Simulation summary

Within transition-state theory on rev-vdW-DF2//r2SCAN+rVV10, the reaction O-H* + O-TiBr3* → (O)2TiBr2* + HBr (later ligand exchange; following O-H* + TiBr4 → O-TiBr3* + HBr; the grafted Ti is bonded to one O and one OH of the surface) on OH-terminated amorphous SiO2 (4.1 OH/nm²) (1.45 nm² simulation cell) (remark: r2SCAN+rVV10 missed its lab check on barriers; one patch of a glass that a learned potential made) is found to have a log10 of the rate constant of crossing the barrier in s⁻¹ (100 °C) of 5.1, a log10 of the rate constant of crossing the barrier in s⁻¹ (200 °C) of 6.6, a log10 of the rate constant of crossing the barrier in s⁻¹ (300 °C) of 7.5 and a log10 of the rate constant of crossing the barrier in s⁻¹ (400 °C) of 8.2.

The etch step (*N)2(*NH)SiF + HF(g) + H2O(g) → (*N)(*NH)SiF2 + *NH + H2O(g) (HF breaking the Si-N back bond (to *N), with H2O as the proton's relay) on amorphous Si3N4 substrate covered with NH2 at 4.3 per nm² and NH at 4.3 per nm² (central Si with r(Si–F) = 1.61 Å and r(Si–N) = 1.70, 1.78, 1.82 Å before reaction, scissile bond 1.78 Å, A_cell = 1.16 nm²) was studied in transition-state theory on RPBE//r2SCAN+rVV10 (remark: r2SCAN+rVV10 missed its lab check on barriers; a lower path may exist; its edge-sharing tetrahedra may be unusually reactive; one patch of a glass that a learned potential made; one site of one small amorphous model; the surface is metastable, as it has a lower form), where its log10 of the rate constant of crossing the barrier in s⁻¹ (from the adsorbed state, 25 °C) equals -22.1, its log10 of the rate constant of crossing the barrier in s⁻¹ (from the adsorbed state, 250 °C) equals -7.3 and its log10 of the rate constant of crossing the barrier in s⁻¹ (from the adsorbed state, 600 °C) equals 0.6.